Simulation summary

formula  space group  system  method  result
K2IrF6  P-3m1, No. 164  neutral F vacancy, 27-atom cell  PBEsol  density of electronic states g(E) within roughly 0.4 eV on either side of the Fermi level 0.573 states/eV per atom; spin polarization around the Fermi energy -42.25 %; net spin magnetic moment per cell 2 Bohr magnetons; largest atomic spin magnetic moment 0.445 Bohr magnetons
Hf3CoGe2  Pnma, No. 62  (100) facet, 15.8 Å film  r2SCAN+rVV10  vacuum work function 4.30 eV
La3AlO  Pm-3m, No. 221  -  PBEsol  density of electronic states g(E) within roughly 0.4 eV on either side of the Fermi level 0.680 states/eV per atom; Hill shear modulus 42.05 GPa; Hill Young's modulus E_H 106.0 GPa; second-order elastic constant C11 139.9 GPa; second-order elastic constant C12 40.95 GPa; second-order elastic constant C44 37.72 GPa
BaSrAg2Sb2Se6  Pm, No. 6  -  MS1  computed electronic band gap 0.79 eV
InTaO3  C2/m, No. 12  (100) facet, 9.5 Å film  LDA  electron affinity (EA) 4.56 eV
BiNbO4  P-1, No. 2  Sr-for-Bi substitution (6-fold site), 25% Sr  r2SCAN  net spin magnetic moment per cell 1 Bohr magnetons; largest atomic spin magnetic moment 0.179 Bohr magnetons
LaAuO3  P2_1/m, No. 11  -  r2SCAN  lattice constant a 3.971 Å; lattice parameter b 6.595 Å; lattice constant c 6.221 Å
Lu2Au2In  P4/mbm, No. 127  Zn-for-Au substitution, 1 in 12  PBEsol  density of electronic states g(E) within roughly 0.4 eV on either side of the Fermi level 0.525 states/eV per atom